Computed values

Calculations on Ni3Pt2CoSi6 in #99 (ε_biax = +1% in the (001) plane) with GGA-PBEsol yield an average volume per atom of 13 A^3/atom.
With LDA, we obtain for AlGaInP3 in #8 an average volume per atom of 21 A^3/atom.
With rVV10, we obtain for Li5TaO5 in C2/m (+0.75% uniaxial strain along [100]) an average volume per atom of 10 A^3/atom.
Calculations on CuAuHf2Si4 in #115 with PET-MAD-S 1.6 (machine-learned potential) yield an average volume per atom of 16 A^3/atom.
Calculations on AlTa3C in #221 with SevenNet-l3i5 (machine-learned potential) yield an average volume per atom of 15 A^3/atom.
With GGA-PBEsol, we obtain for CuSc2KO4 in #12 an average volume per atom of 13 A^3/atom.
With PBE+U, we obtain for AlPd2Eu2 in #43 an average volume per atom of 24 A^3/atom.
With GGA-PBEsol, we obtain for NbTa2PS10 in #25 (pressurized to 0.5 GPa) (remark: doubtful: the cell's symmetry or starting geometry may have kept it from a lower structure) an average volume per atom of 21 A^3/atom.